PdPt3Si4 in Pm by r²SCAN => g(E_F) 0.23 per eV per atom
YbAgSi in P-62m by r²SCAN => g(E_F) 1.74 per eV per atom
Sr2Pd4AlGe3 in P-4m2 by r²SCAN => g(E_F) 0.52 per eV per atom
Ac2CoSi3 in Fmmm by r²SCAN => g(E_F) 0.43 per eV per atom
Ta2NiRu5B2 in P4/mbm by r²SCAN => g(E_F) 0.44 per eV per atom
YFeSn3 in Amm2 by r²SCAN => g(E_F) 0.43 per eV per atom
Nb2NiS5 in C2/m by r²SCAN => g(E_F) 0.36 per eV per atom
La2RuIrP2O2 in P-4m2 by r²SCAN => g(E_F) 0.15 per eV per atom
LaAuSi in P63/mmc by r²SCAN => g(E_F) 0.36 per eV per atom
Co2ZnIn in Pmmm by r²SCAN => g(E_F) 0.36 per eV per atom
Y4Pt5Zn in C2/m by r²SCAN => g(E_F) 0.45 per eV per atom
La4SeBr5 in C2/m by r²SCAN+rVV10 => g(E_F) 0.26 per eV per atom
NiCo3Te8 in R-3m by r²SCAN+rVV10 => g(E_F) 0.40 per eV per atom
Ba3Rh4Sb4 in Immm by r²SCAN+rVV10 => g(E_F) 0.66 per eV per atom
Ba2Pt9Al16 in Immm by r²SCAN => g(E_F) 0.36 per eV per atom
Pd6AlSn2 in P-62m by r²SCAN => g(E_F) 0.33 per eV per atom
ordered Zr2.5Ti0.5In2 in P4/mmm by r²SCAN => g(E_F) 0.87 per eV per atom
Ag4Zn in R-3m by r²SCAN => g(E_F) 0.24 per eV per atom
MnRhBi3 in Cmmm by r²SCAN+rVV10 => g(E_F) 0.38 per eV per atom
LaAg3Al2 in P6/mmm by r²SCAN => g(E_F) 0.52 per eV per atom
Sc3PtGa2AlGe2 in Amm2 by r²SCAN => g(E_F) 0.44 per eV per atom
Mn2TiAl in P4/mmm by r²SCAN => g(E_F) 0.39 per eV per atom
Ti3C2O in C2/m by r²SCAN => g(E_F) 0.36 per eV per atom
ScMgCo4B4 in P4/mmm by r²SCAN => g(E_F) 0.45 per eV per atom